First-principles data

1. Fr2TlRhF6 (Fm-3m), (110) surface, 6.5 Å film: PBEsol valence band maximum below the vacuum level 4.52 eV
2. W2Se3Te (P2/m), 2D sheet, 2-layer slab: r2SCAN+D3(BJ)-ATM valence band maximum below the vacuum level 4.69 eV
3. CaPS3, sheet: r2SCAN-L valence band maximum below the vacuum level 6.94 eV
4. Nb2Sn3S10 (C2/m), sheet, 2 layers: rev-vdW-DF2 valence band maximum below the vacuum level 6.15 eV